DFT results

According to rVV10, CdGeLi2S4 (Pmn2_1) has a formation energy of -0.91 eV atom⁻¹.
Experiment gives CoFe2O4 (Fd-3m) a formation enthalpy of -1089 kJ/mol (298 K). According to BEEF-vdW, inverse spinel CoFe2O4 (Imma) has a formation energy of -1.21 eV atom⁻¹.